First-principles data

When Al2BeNi3 [P-3m1, #164] is calculated with DFT (PBE), the free-carrier plasma energy in the c direction is 7.114 eV, the ρ × λ (directional average) is 6.752 10⁻¹⁶ Ω m², the in-plane ρλ product is 6.795 10⁻¹⁶ Ω m², the bulk resistivity × MFP, c direction is 6.667 10⁻¹⁶ Ω m², the energy of mixing ΔE_mix (reference states: BeNi and AlNi, both in space group Pm-3m) is 49.56 meV/atom and the Poisson's ratio (Voigt–Reuss–Hill average) is 0.339.
When LiZn5 [P-62m] is calculated with DFT (PBE), the free-carrier plasma energy in the c direction is 7.986 eV, the ρ × λ (directional average) is 11.25 10⁻¹⁶ Ω m², the in-plane ρλ product is 12.25 10⁻¹⁶ Ω m², the bulk resistivity × MFP, c direction is 9.660 10⁻¹⁶ Ω m², the Poisson's ratio (Voigt–Reuss–Hill average) is 0.270 and the longitudinal sound velocity v_l (polycrystalline) is 4.122 km s⁻¹.